Crystal, Case, Functional, Remark, Result
periclase (MgO), "Hᵢ-Ti_{Mg} complex, charge +1, C3v symmetry, local vibrational mode: the highest of 2, mainly a stretch of Ti-H", DFT-r2SCAN, -, share of the mode's kinetic energy (on the defect's H) 0.98; share of the mode's kinetic energy (on a Ti 1.56 Å from the defect's H) 0.02; angle of the motion from a ⟨111⟩ direction (for the defect's H) 0 degrees
single S atom adsorbed on Ti(0001), -, DFT-PBEsol, the program warned about an electronic state, distance to the nearest Ti atom (at its lowest site) 2.35 Å; height above the clean surface's outermost atom (at its lowest site) 1.52 Å; magnitude of its Hirshfeld spin moment (at its lowest site) 0.01 μB